1. monoclinic InGaO3 (C2/m), (001) surface, 11.9 Å film: r2SCAN EA 5.88 eV